Calculated properties

With ωB97X-D3(BJ), we obtain for the product complex of the gas-phase reaction Hf(CH3O)(MeCp)2(CH3) + Si(OH)(NH2)3 → Hf(OSi(NH2)3)(MeCp)2(CH3) + CH3OH (singlet; second reactant: a molecular model of a silanol on nitride; surface modeled: silicon nitride) an entropy relative to the separated reactants at 298 K and 1 bar of -179.0 J/(mol K) and a net Hirshfeld charge on the first reactant moiety of 0.06 e.

With ωB97X-D3(BJ), we obtain for the reactant complex (RC) of the oxidative addition Ru(CO)$_{4}$(g) + CH$_{3}$OH(g) → RuH(CH$_{3}$O)(CO)$_{4}$(g) (in the singlet electronic state) an entropy relative to the separated reactants at 298 K and 1 bar of -145.1 J/(mol K) and a net Hirshfeld charge on the first reactant moiety of -0.15 e.

Calculations on the product complex of the gas-phase ligand exchange TiF4 + Al(N(CH3)2)3 → Ti(N(CH3)2)F3 + Al(N(CH3)2)2F (singlet) with ωB97X-D3(BJ) yield an entropy relative to the separated reactants at 298 K and 1 bar of -164.7 J/(mol K), a Ti–N distance for the extra bond between the two reactants of 2.08 Å, a Mayer bond order of the additional Ti–N bond between the two reactants of 0.65, a F–Al distance for the extra bond between the two reactants of 1.76 Å, a Mayer bond order of the additional F–Al bond between the two reactants of 0.69 and a net Hirshfeld charge on the first reactant moiety of -0.42 e.

Calculations on the product complex of the gas-phase reaction Zr(N(CH3)2)4 + SiH(NH2)3 → ZrH(N(CH3)2)3 + Si(NH2)3(N(CH3)2) (singlet; second reactant: a molecular model of a hydride on nitride; surface modeled: silicon nitride) with ωB97X-D3(BJ) yield an entropy relative to the separated reactants at 298 K and 1 bar of -238.5 J/(mol K), a Zr–Si distance for the extra bond between the two reactants of 2.86 Å, a Mayer bond order of the additional Zr–Si bond between the two reactants of 0.20, a Zr–N distance for the extra bond between the two reactants of 2.48 Å, a Mayer bond order of the additional Zr–N bond between the two reactants of 0.33 and a net Hirshfeld charge on the first reactant moiety of 0.01 e.

Calculations on the pre-reactive complex of the abstraction NbF$_{5}$ + SiCl$_{3}$ → NbF$_{4}$ + SiCl$_{3}$F in the gas phase (doublet state) with ωB97X-D3(BJ) yield an entropy relative to the separated reactants at 298 K and 1 bar of -147.6 J/(mol K), a Nb–Cl distance for the extra bond between the two reactants of 2.82 Å, a Mayer bond order of the additional Nb–Cl bond between the two reactants of 0.33, a net Hirshfeld charge on the first reactant moiety of -0.15 e and a spin density summed over the first reactant's atoms of 0.03.

With ωB97X-D3(BJ), we obtain for the entrance-channel complex of the gas-phase MoO$_{2}$Br$_{2}$ + SiF(OSiH$_{3}$)$_{3}$ → MoO(OSi(OSiH$_{3}$)$_{3}$)Br$_{2}$F reaction (singlet; second reactant: a molecular model of a fluoride; surface modeled: silica) an entropy relative to the separated reactants at 298 K and 1 bar of -194.2 J/(mol K), a Mo–O distance for the extra bond between the two reactants of 2.51 Å, a Mayer bond order of the additional Mo–O bond between the two reactants of 0.15 and a net Hirshfeld charge on the first reactant moiety of 0.04 e.

Calculations on the reactant complex of the gas-phase oxidative addition Ir(acac)(CO) + SiH2Cl2 → IrH(SiHCl2)(acac)(CO) (singlet; acac: acetylacetonate) with ωB97X-D3(BJ) yield an entropy relative to the separated reactants at 298 K and 1 bar of -169.9 J/(mol K), an Ir–Cl distance for the extra bond between the two reactants of 2.37 Å, a Mayer bond order of the additional Ir–Cl bond between the two reactants of 0.44 and a net Hirshfeld charge on the first reactant moiety of -0.19 e.

Calculations on the product complex of the gas-phase abstraction TaH3Cp2 + OH → TaH2Cp2 + H2O (doublet state) with ωB97X-D3(BJ) yield an entropy relative to the separated reactants at 298 K and 1 bar of -106.5 J/(mol K), a net Hirshfeld charge on the first reactant moiety of 0.18 e and a spin density summed over the first reactant's atoms of 0.99.

With ωB97X-D3(BJ), we obtain for an intermediate complex in the ligand exchange MoCl$_{4}$ + AlH$_{3}$ → MoHCl$_{3}$ + AlH$_{2}$Cl in the gas phase (on the triplet surface, with both reactant-side and product-side bonds) an entropy relative to the separated reactants at 298 K and 1 bar of -129.2 J/(mol K), a Mo–Al distance for the extra bond between the two reactants of 2.96 Å, a Mayer bond order of the additional Mo–Al bond between the two reactants of 0.27, a net Hirshfeld charge on the first reactant moiety of 0.00 e and a spin density summed over the first reactant's atoms of 1.97.

Calculations on the reactant complex of the gas-phase reaction MoF6 + cyclo[NHSiH2NHSiH2] → Mo(cyclo[NSiH2NHSiH2])F5 + HF (singlet; second reactant: a molecular model of a silazane ring of two Si; surface modeled: silicon nitride) with ωB97X-D3(BJ) (remark: a structure keeps a stray imaginary mode) yield an entropy relative to the separated reactants at 298 K and 1 bar of -170.3 J/(mol K).

Calculations on the reactant adduct in the vapor-phase ligand-exchange step MoO$_{2}$I$_{2}$ + AlH(CH$_{3}$)$_{2}$ → MoH(O)$_{2}$I + Al(CH$_{3}$)$_{2}$I (in the singlet electronic state) with ωB97X-D3(BJ) yield an entropy relative to the separated reactants at 298 K and 1 bar of -184.3 J/(mol K), a Mo–Al distance for the extra bond between the two reactants of 2.84 Å, a Mayer bond order of the additional Mo–Al bond between the two reactants of 0.18, an O–Al distance for the extra bond between the two reactants of 1.94 Å, a Mayer bond order of the additional O–Al bond between the two reactants of 0.51 and a net Hirshfeld charge on the first reactant moiety of 0.09 e.

With ωB97X-D3(BJ), we obtain for the reactant complex of the gas-phase ligand exchange Ti(N(CH3)2)3Cp + AlH3 → TiH(N(CH3)2)2Cp + AlH2(N(CH3)2) (in the singlet electronic state) an entropy relative to the separated reactants at 298 K and 1 bar of -184.6 J/(mol K) and a net Hirshfeld charge on the first reactant moiety of 0.35 e.